Formula, Symmetry, System, Theory, Remark, Calculated band gap Eg [eV]
monoclinic ordered Mg₀.₄Cd₀.₆S₀.₂Te₀.₈, Cm, -, r2SCAN meta-GGA, -, 1.71
trigonal NiCu₅, P3̄m1, "(112̄0) face, d_slab = 5.0 Å", r²SCAN+rVV10, -, 0.00
LaZn3Si, I4mm, "(100) surface, 6.2 Å film", vdW-DF2, -, 0.00
GeSiS3, P21/c, -, r²SCAN+rVV10, -, 2.33
Au₂Ag₆Sb, -, "thin (010)-oriented layer, film thickness ~13 Å, plane indexed on the ordered lattice", DFT (PBEsol), -, 0.00
SmOs2, P63/mmc, "(10-10) surface, 4.6 Å film", DFT (PBEsol), -, 0.00
trigonal ordered Ga₀.₇₅Al₀.₂₅P₀.₂₅Sb₀.₇₅, P3m1, "(112̄0) face, d_slab = 10.5 Å", HSE06 hybrid DFT, -, 1.33
monoclinic ordered Hf₀.₆Ti₀.₄Se₁.₆Te₀.₄, Cm, "ultrathin sheet, 1 monolayer", r2SCAN meta-GGA, -, 0.00
hexagonal lithium sodium carbonate, P6₃/mmc, -, r2SCAN meta-GGA, -, 3.77
FePd₂Cu, -, "thin (100)-oriented layer, thickness ≈ 8 Å, indexed as {110} in the underlying tetragonal cell", HISS, -, 0.00
monoclinic ZnSnGeO₅, C2/c, -, r²SCANh, -, 3.47
hexagonal Y₃IrCu₂Al₃, P6̄2m, -, HSE06 hybrid DFT, -, 0.00
hexagonal ZrRhAs, P6̄2m, "(101̄0) face, d_slab = 17.2 Å", HSEsol, -, 0.00
orthorhombic silver nitrate, P2₁2₁2, "(001) face, d_slab = 20.4 Å", r²SCAN+SOC, -, 2.39
tetragonal Zr₂TiSi₂, P4/mbm, "(100) face, d_slab = 3.4 Å", HISS, -, 0.00
Cr5Al, Cmmm, "(100) surface, 8.2 Å film", optB86b-vdW, doubtful, 0.00
cubic Ir₆Al₂B, Fm3̄m, "(111) face, d_slab = 18.1 Å", HSE06 hybrid DFT, -, 0.00
InTeS2, R-3m, "(10-10) surface, 5.4 Å film", HSE06 hybrid DFT, -, 0.00
orthorhombic BaAuIn₂Ge, Fmm2, -, SOGGA, -, 0.00
Sc2AsSe, R-3m, -, HISS, -, 0.00
Ag2CuPS4, I-4, -, HSE06 hybrid DFT, -, 2.40
TlIn3ZrTe4, P-1, -, SCAN0, -, 1.17
orthorhombic PtSbSe, Pmn2₁, "(010) face, d_slab = 20.7 Å", HSEsol, -, 0.00
strontium metatantalate, -, "thin (010)-oriented layer, ~8 Å thick, indexed on the ordered crystal's axes, outermost Ta replaced by V", HSE06 hybrid DFT, -, 4.11
monoclinic Y₃PSb₂, C2/m, -, r²SCAN+D3(BJ), -, 0.00
Ba2AlSiP, P21/m, "(010) surface, 4.3 Å film", r2SCAN meta-GGA, -, 0.68
orthorhombic CaAg₂GeS₄, I222, "(100) face, d_slab = 16.9 Å", r2SCAN meta-GGA, -, 0.89
monoclinic Pt₂Ni₃Al₅, P2/m, "(110) face, d_slab = 5.4 Å", HSE06 hybrid DFT, -, 0.00
trigonal Hf₂PdNi₃Al₂, P3m1, "(112̄0) face, d_slab = 6.1 Å", HSE06 hybrid DFT, -, 0.00
orthorhombic Ti₂Ga, Cmcm, -, DFT (PBEsol), -, 0.00
cubic Y₂RuCo, Fm3̄m, "(110) face, d_slab = 14.1 Å", HSE06 hybrid DFT, -, 0.00
CuSn2, Fm-3m, -, HSE06 hybrid DFT, -, 0.00